First-principles data

HISS predicts that Sn on Zn's site near the interface of amorphous Al2O3 on ZnO(11-20) (d_int = 2.3 Å (in ZnO, from interface #1)) (remark: one site in one model; a metastable level in HSE06; the same calculation in HSE06 missed its lab check) has an ε(+2/+1) − E_VBM, ZnO of 3.36 eV and an ε(+1/0) − E_VBM, ZnO of 3.03 eV.